an MFM capacitor at V = 0 (film: Pca21 ZrO<sub>2</sub> (111), both electrodes: Ru (0001)) (6 cation planes thick, hcp Ru strained to fit the film, abrupt single-domain model, polarization counted from cubic fluorite, with 1/2 N added for each outermost cation at its top interface, polarized away from the top interface) was studied in PBEsol on r2SCAN+rVV10 geometries (remark: not checked against measurements; includes any change in the interface's reconstruction), where its nitridation energy of the stoichiometric interface (relative to N<sub>2</sub> at 0 K, uncorrected) equals -0.49 eV per N added.
a zero-bias junction of w-AlN(0001) with Ti-terminated TiN(111) on both sides (8 cation planes thick, rock-salt TiN strained to fit the film, abrupt single-domain model, with 1 N added for each outermost cation at its top interface, polarized toward the top interface) was studied in spin-polarized r2SCAN+rVV10 on geometries relaxed without spin (remark: not checked against measurements; includes any change in the interface's reconstruction), where its nitridation energy of the stoichiometric interface (relative to N<sub>2</sub> at 0 K, uncorrected) equals -3.03 eV per N added.